formula & functional & remark & step-down hop rate per path at 25 °C [s⁻¹] & step-down hop rate per path at 100 °C [s⁻¹] & step-down hop rate per path at 250 °C [s⁻¹] & step-down hop rate per path at 400 °C [s⁻¹] \\
\hline
Mn monomer at a close-packed step on Au(100) & transition-state theory on PBEsol with r2SCAN+rVV10's prefactor & the same calculation in r2SCAN+rVV10 missed its lab check on barriers & 3e-06 & 0.013 & 200 & 40000 \\
single adatom of Cu at a step of type A (square microfacet) on Ag(111) & transition-state theory on r2SCAN+rVV10 & this method missed its lab check on barriers & 4400 & 250000 & 2.4e+07 & 3.1e+08 \\
a single Al adatom at a B step (with a triangular microfacet) of Mg(0001) & transition-state theory on RPBE with r2SCAN+rVV10's prefactor & the same calculation in r2SCAN+rVV10 missed its lab check on barriers; the adatom is metastable, as it's lower once it enters or rearranges the surface & 1.1e+07 & 1.2e+08 & 1.9e+09 & 8.6e+09 \\
a single Fe adatom at a close-packed step of Pt(100) & transition-state theory on PBEsol with r2SCAN+rVV10's prefactor & the same calculation in r2SCAN+rVV10 missed its lab check on barriers & 1e-09 & 2.3e-05 & 2.1 & 1100 \\
a single Ti adatom at an A step (with a square microfacet) of Cu(111) & transition-state theory on RPBE with r2SCAN+rVV10's prefactor & the same calculation in r2SCAN+rVV10 missed its lab check on barriers; the adatom is metastable, as it's lower once it enters or rearranges the surface & 0.027 & 16 & 23000 & 1.3e+06 \\
a single Al adatom at a B step (with a triangular microfacet), with Ag in every second site of its edge, of Al(111) & transition-state theory on RPBE with r2SCAN+rVV10's prefactor & the same calculation in r2SCAN+rVV10 missed its lab check on barriers; the adatom is metastable, as it's lower once it enters or rearranges the surface; the added element's arrangement is assumed & 1.4e+07 & 1.5e+08 & 2.4e+09 & 1.1e+10 \\